Computed values

PdPt₄Ru (space group P4/mmm, tetragonal)
functional: r²SCAN
density of states within about 0.4 eV of the Fermi level: 1.249 states/eV per atom
shear modulus (Hill average): 92.81 GPa
Young's modulus (Hill average): 249.3 GPa
elastic constant C11: 419.1 GPa
elastic constant C12: 174.8 GPa
elastic constant C13: 211.7 GPa

A15 triniobium germanide, Cd at the Nb position, 1 out of 24
functional: r²SCAN
lattice constant a: 5.153 Å
mean distance from the doped site to its 14 nearest neighbours: 3.052 Å
change in volume per atom: 0.543 %

Ge₃Sr (space group I4/mmm, tetragonal), Ga at the Ge position (site 2 of 2), 1 out of 24
functional: HSE06
density of states within about 0.4 eV of the Fermi level: 0.332 states/eV per atom

AsBiGa₄P₂ (space group P4̄2m, tetragonal)
functional: HSE06
volume: 23.5 Å³/atom

Y6GaTe5 (space group C2/m), (010) surface, 6.4 Å film
functional: PBEsol
surface energy: 0.77 J/m2

MoNbW₄ (space group Amm2, orthorhombic)
functional: r²SCAN
density of states within about 0.2 eV of the Fermi level: 0.399 states/eV per atom

Pb4SnSe5 (space group C2/m), (100) surface, 18.6 Å film
functional: HSE12
ionization potential: 4.62 eV

Au₄Y₂Zn₅ (space group Fmmm, orthorhombic), neutral Au-on-Zn antisite defect (site 3 of 3), supercell size: 33 atoms, reference: pure elements
functional: HSE06
remark: doubtful: it includes the strain energy of another functional's geometry
formation energy: 0.30 eV

ordered ZnSe₀.₁₂₅Te₀.₈₇₅ (space group P3m1, trigonal), neutral H at an interstitial site, 48-atom host supercell
functional: r²SCAN
largest shift of a host atom: 0.977 Å

In₂Sn₅(100) slab (space group Immm, orthorhombic), 5.0 Å thick film
functional: HSE06
remark: doubtful: it includes the strain energy of another functional's geometry
surface energy: 0.35 J/m2

Al₂Ni₂Sc(100) slab (space group P4/nmm, tetragonal), 7.6 Å thick film
functional: SevenNet-0 (machine-learned potential)
surface energy: 1.39 J/m2

PdAgSn4 (space group P4/mmm), (101) surface, 11.4 Å film
functional: PBEsol
remark: doubtful
density of states within about 0.2 eV of the Fermi level: 0.473 states/eV per atom